Calculated properties

According to r2SCAN with semicore states, an O atom (bonded to 1 In, 1 Ga and 2 Zn at 1.85 to 2.20 Å) in low-density amorphous InGaZnO4 (4.75 g/cm³) (defect-free, quenched sample 5) (remark: such values missed their lab check; a learned potential made the glass) has a C_Q (e²qQ/h) of ¹⁷O of -2.80 MHz.